Simulation summary

compound	case	theory	remark	result
amorphous In-Ga-Zn oxide (In:Ga:Zn = 4:1:1)	In atom (bonded to 6 O; 2.60 Å from the defect) at interstitial H (charge +1; as a hydroxyl; nearest metals In at 2.5 Å, In at 2.6 Å, In at 2.6 Å, In at 2.7 Å and Ga at 2.8 Å)	HSE06 on r2SCAN geometries	such values missed their lab check, which had only other elements; a learned potential made the glass	¹¹⁵In quadrupolar coupling constant C_Q -75 MHz
a-InZnO (In:Zn = 1:2)	In atom (bonded to 6 O; 3.94 Å from the defect) at interstitial H (charge -1; as a hydroxyl; nearest metals Zn at 2.4 Å, Zn at 2.4 Å, In at 2.6 Å, In at 2.7 Å and Zn at 2.7 Å)	LAK on r2SCAN geometries	such values missed their lab check, which had only other elements; a learned potential made the glass; it may ionize in a larger cell; metals trap two of the electrons, and in HSE06 such forms are almost never as stable as charge +1; includes a lasting rearrangement of the glass	¹¹⁵In quadrupolar coupling constant C_Q 165 MHz
amorphous InGaZnO_x (In/Ga/Zn molar ratio 10/1/1)	In atom (bonded to 5 O at 2.05 to 2.30 Å), pristine, quenched model 6	LAK on r2SCAN geometries	such values missed their lab check, which had only other elements; a learned potential made the glass	¹¹⁵In quadrupolar coupling constant C_Q 334 MHz
amorphous In-Zn oxide (In:Zn = 1:1)	In atom (neighbours O at 2.06, 2.11, 2.14, 2.26 and 2.38 Å; nearest metal In at 3.37 Å; 3.55 Å from the defect) at an O vacancy (charge +2; the missing O was bonded to 4 In; nearest metals In at 2.3 Å, In at 2.5 Å, In at 2.7 Å, In at 2.8 Å and Zn at 3.1 Å)	r2SCAN	such values missed their lab check, which had only other elements; a learned potential made the glass; includes a lasting rearrangement of the glass	¹¹⁵In quadrupolar coupling constant C_Q 333 MHz; EFG asymmetry parameter η 0.74
a-InGaO (In:Ga = 3:1)	In atom (neighbours O at 2.01, 2.12, 2.16 and 2.23 Å; H at 1.84 Å; nearest metal In at 3.29 Å; 1.84 Å from the defect) at an O vacancy holding two H (charge 0; as two H on metals; the missing O was bonded to 4 In; nearest metals In at 2.2 Å, In at 2.2 Å, In at 2.2 Å, In at 2.4 Å and In at 3.7 Å)	HSE06 on r2SCAN geometries	such values missed their lab check, which had only other elements; a learned potential made the glass	¹¹⁵In quadrupolar coupling constant C_Q -196 MHz; EFG asymmetry parameter η 0.63
amorphous InGaZnO_x (In/Ga/Zn molar ratio 2/1/3)	In atom (bonded to 5 O; to 6 O without the defect; 2.41 Å from the defect) at an O vacancy holding two H (charge +2; as one H on metal and a hydroxyl; the missing O was bonded to 3 In and 1 Zn; nearest metals In at 2.0 Å, Zn at 2.3 Å, In at 2.4 Å, In at 2.8 Å and Zn at 2.8 Å)	HSE06 on r2SCAN geometries	such values missed their lab check, which had only other elements; a learned potential made the glass	¹¹⁵In quadrupolar coupling constant C_Q -256 MHz
amorphous-phase In2O3	In atom (with a share of the trapped electrons; neighbours O at 2.14, 2.17 and 2.18 Å; H at 2.08 Å; nearest metal In at 2.85 Å; 1.69 Å from the defect) at an O vacancy holding one H (charge -1; as H on metal; the missing O was bonded to 3 In; nearest metals In at 1.7 Å, In at 1.9 Å, In at 2.2 Å, In at 3.3 Å and In at 3.7 Å)	r2SCAN	such values missed their lab check, which had only other elements; a learned potential made the glass; the structure isn't a minimum in HSE06; it may ionize in a larger cell; metals trap two of the electrons, and in HSE06 such forms are almost never as stable as charge +1	¹¹⁵In quadrupolar coupling constant C_Q -246 MHz; EFG asymmetry parameter η 0.17
a-InZnO (In:Zn = 5:1)	In atom (bonded to 5 O at 2.07 to 2.15 Å) (the higher in coupling of 2 such), pristine, quenched model 4	r2SCAN with semicore states	such values missed their lab check, which had only other elements; a learned potential made the glass	¹¹⁵In quadrupolar coupling constant C_Q 244 MHz
amorphous InGaZnO_x (In/Ga/Zn molar ratio 3/2/1)	In atom (bonded to 5 O; 2.62 Å from the defect) at interstitial H (charge +1; as a hydroxyl; nearest metals Zn at 2.3 Å, In at 2.4 Å, In at 2.6 Å, In at 2.7 Å and In at 3.5 Å)	HSE06 on r2SCAN geometries	such values missed their lab check, which had only other elements; a learned potential made the glass	¹¹⁵In quadrupolar coupling constant C_Q 204 MHz
a-InGaO (In:Ga = 2:1)	In atom (bonded to 5 O; to 6 O without the defect; 2.57 Å from the defect) at an O vacancy (charge +2; the missing O was bonded to 3 In and 1 Ga; nearest metals In at 2.4 Å, Ga at 2.5 Å, In at 2.5 Å, In at 2.6 Å and Ga at 3.3 Å)	HSE06 on r2SCAN geometries	such values missed their lab check, which had only other elements; a learned potential made the glass; includes a lasting rearrangement of the glass; the sign means little, as η is near 1	¹¹⁵In quadrupolar coupling constant C_Q 182 MHz
a-InGaO (In:Ga = 1:1)	In atom (bonded to 6 O; 2.69 Å from the defect) at interstitial H (charge -1; as H on metal; nearest metals Ga at 1.6 Å, In at 2.0 Å, Ga at 2.7 Å, In at 2.7 Å and Ga at 3.3 Å)	HSE06 on r2SCAN geometries	such values missed their lab check, which had only other elements; a learned potential made the glass; usually not the lowest form at this charge	¹¹⁵In quadrupolar coupling constant C_Q 195 MHz
amorphous InGaZnO_x (In/Ga/Zn molar ratio 3/1/1)	In atom (bonded to 5 O; 3.85 Å from the defect) at an O vacancy holding one H (charge -1; as H on metal; the missing O was bonded to 2 In, 1 Ga and 1 Zn; nearest metals Zn at 2.0 Å, Ga at 2.1 Å, In at 2.3 Å, In at 2.5 Å and In at 3.2 Å)	HSE06 on r2SCAN geometries	such values missed their lab check, which had only other elements; a learned potential made the glass; it may ionize in a larger cell; metals trap two of the electrons, and in HSE06 such forms are almost never as stable as charge +1	¹¹⁵In quadrupolar coupling constant C_Q -328 MHz
a-InGaZnO4 (cooling rate 270 K/ps)	In atom (bonded to 7 O; 3.67 Å from the defect) at an O vacancy with one H 3.0 Å away (charge -1; as H on metal; the missing O was bonded to 1 In, 1 Ga and 1 Zn; the metals nearest to the vacant site are Zn at 1.6 Å, In at 2.0 Å, Ga at 2.5 Å, Zn at 3.1 Å and Zn at 3.5 Å)	HSE06 on r2SCAN geometries	such values missed their lab check, which had only other elements; a learned potential made the glass; it may ionize in a larger cell; metals trap two of the electrons, and in HSE06 such forms are almost never as stable as charge +1; includes a lasting rearrangement of the glass; the sign means little, as η is near 1	¹¹⁵In quadrupolar coupling constant C_Q 111 MHz
amorphous InGaZnO_x (In/Ga/Zn molar ratio 3/1/2)	In atom (bonded to 5 O; 3.77 Å from the defect) at interstitial H (charge +1; as a hydroxyl; nearest metals Zn at 2.5 Å, In at 2.5 Å, In at 2.8 Å, In at 2.9 Å and Ga at 2.9 Å)	HSE06 on r2SCAN geometries	such values missed their lab check, which had only other elements; a learned potential made the glass	¹¹⁵In quadrupolar coupling constant C_Q 138 MHz
a-InZnO (In:Zn = 2:1)	In atom (bonded to 6 O; to 5 O without the defect; 3.83 Å from the defect) at interstitial H (charge -1; as H on metal; nearest metals In at 1.8 Å, In at 1.9 Å, Zn at 2.6 Å, In at 3.2 Å and Zn at 3.5 Å)	LAK on r2SCAN geometries	such values missed their lab check, which had only other elements; a learned potential made the glass; usually not the lowest form at this charge	¹¹⁵In quadrupolar coupling constant C_Q -121 MHz
a-InGaO (In:Ga = 1:2)	In atom (bonded to 5 O at 2.10 to 2.26 Å), pristine, quenched model 8	LAK on r2SCAN geometries	such values missed their lab check, which had only other elements; a learned potential made the glass	¹¹⁵In quadrupolar coupling constant C_Q 149 MHz
amorphous InGaZnO_x (In/Ga/Zn molar ratio 1/4/1)	In atom (bonded to 6 O; 2.84 Å from the defect) at interstitial H (charge +1; as a hydroxyl; nearest metals Zn at 2.4 Å, Ga at 2.5 Å, Ga at 2.5 Å, In at 2.7 Å and In at 2.8 Å)	HSE06 on r2SCAN geometries	such values missed their lab check, which had only other elements; a learned potential made the glass	¹¹⁵In quadrupolar coupling constant C_Q -229 MHz
amorphous In-Ga-Zn oxide (In:Ga:Zn = 5:1:3)	In atom (bonded to 5 O at 2.03 to 2.33 Å), defect-free, quenched sample 5	r2SCAN with semicore states	such values missed their lab check, which had only other elements; a learned potential made the glass	¹¹⁵In quadrupolar coupling constant C_Q 259 MHz
amorphous InGaZnO_x (In/Ga/Zn molar ratio 2/1/2)	In atom (bonded to 5 O; 2.59 Å from the defect) at interstitial H (charge -1; as a hydroxyl; nearest metals In at 2.6 Å, In at 2.6 Å, Zn at 2.8 Å, In at 2.9 Å and Zn at 3.1 Å)	HSE06 on r2SCAN geometries	such values missed their lab check, which had only other elements; a learned potential made the glass; it may ionize in a larger cell; metals trap two of the electrons, and in HSE06 such forms are almost never as stable as charge +1	¹¹⁵In quadrupolar coupling constant C_Q -255 MHz
amorphous InGaZnO_x (In/Ga/Zn molar ratio 5/1/6)	In atom (bonded to 5 O; 3.58 Å from the defect) at two interstitial H from a split H2 (charge 0; as one H on metal and a hydroxyl; the metals nearest to either H are Zn at 1.7 Å, Zn at 1.8 Å, In at 2.7 Å, Zn at 2.7 Å and Zn at 2.7 Å)	r2SCAN	such values missed their lab check, which had only other elements; a learned potential made the glass	¹¹⁵In quadrupolar coupling constant C_Q -125 MHz; EFG asymmetry parameter η 0.49
amorphous In-Ga-Zn oxide (In:Ga:Zn = 2:1:1)	In atom (bonded to 5 O; to 6 O without the defect; 2.42 Å from the defect) at an O vacancy (charge +2; the missing O was bonded to 3 In and 1 Zn; nearest metals In at 2.2 Å, In at 2.4 Å, In at 2.4 Å, Zn at 2.9 Å and Ga at 3.5 Å)	LAK on r2SCAN geometries	such values missed their lab check, which had only other elements; a learned potential made the glass; includes a lasting rearrangement of the glass	¹¹⁵In quadrupolar coupling constant C_Q 273 MHz
amorphous InGaZnO_x (In/Ga/Zn molar ratio 1/1/2)	In atom (bonded to 5 O; to 6 O without the defect; 3.72 Å from the defect) at interstitial H (charge -1; as H on metal; nearest metals Zn at 1.6 Å, In at 1.9 Å, Ga at 2.5 Å, Ga at 3.0 Å and Ga at 3.4 Å)	r2SCAN	such values missed their lab check, which had only other elements; a learned potential made the glass; usually not the lowest form at this charge; includes a lasting rearrangement of the glass	¹¹⁵In quadrupolar coupling constant C_Q -236 MHz; EFG asymmetry parameter η 0.88
amorphous In-Ga-Zn oxide (In:Ga:Zn = 1:2:1)	In atom (bonded to 6 O; 3.18 Å from the defect) at an O vacancy with one H 3.9 Å away (charge -1; as H on metal; the missing O was bonded to 1 In, 2 Ga and 1 Zn; the metals nearest to the vacant site are Ga at 1.8 Å, In at 2.0 Å, In at 2.2 Å, Zn at 2.5 Å and In at 3.2 Å)	HSE06 on r2SCAN geometries	such values missed their lab check, which had only other elements; a learned potential made the glass; the structure isn't a minimum in HSE06; metals trap two of the electrons, and in HSE06 such forms are almost never as stable as charge +1	¹¹⁵In quadrupolar coupling constant C_Q -277 MHz
amorphous In-Ga-Zn oxide (In:Ga:Zn = 2:3:1)	In atom (bonded to 5 O at 2.08 to 2.16 Å), defect-free, quenched sample 7	LAK on r2SCAN geometries	such values missed their lab check, which had only other elements; a learned potential made the glass	¹¹⁵In quadrupolar coupling constant C_Q 290 MHz